First-principles data

amorphous In-Ga-O with In:Ga = 1:5, O atom (bonded to 2 In and 1 Ga at 1.84 to 2.06 Å), melt-quench model no. 4, without defects by LAK on r²SCAN geometries (remark: such values missed their lab check; a learned potential made the glass) → ¹⁷O quadrupolar coupling constant C_Q 4.63 MHz
Ga<sub>2</sub>O<sub>3</sub> (amorphous), O atom (bonded to 3 Ga at 1.85 to 1.92 Å), melt-quench model no. 8, without defects by r²SCAN with semicore states (remark: such values missed their lab check; a learned potential made the glass) → ¹⁷O quadrupolar coupling constant C_Q 4.62 MHz